Computed values

Cd3SSeTe [P3m1, trigonal] by Stillinger-Weber (force field) -> volume per atom 28.6 Å^3/atom
ScPt3B [Pm-3m, cubic], lattice fixed to that of ScRh3B by r²SCAN (remark: doubtful: the average over energy may be far from the value at the Fermi level itself, and can even change the other way) -> DOS within ~0.2 eV of EF 0.567 states/eV per atom
Ga5P2As3 [R3m, rhombohedral], uniaxially strained by +1.5% along [11-20] by PET-OMAD-S+D3(BJ) (machine-learned potential) -> volume per atom 21.1 Å^3/atom
Ga3Nb3N8 [Pm, monoclinic] by PET-MAD-S 1.6 (machine-learned potential) -> enthalpy of formation -0.76 eV/atom